Simulation summary

- orthorhombic V₂CrSi₆ in C222, +1% biaxial strain in the (100) plane: r2SCAN meta-GGA longest distance from Si to its first shell of neighbours 2.663 Å, strain normal to the (100) plane -0.356 %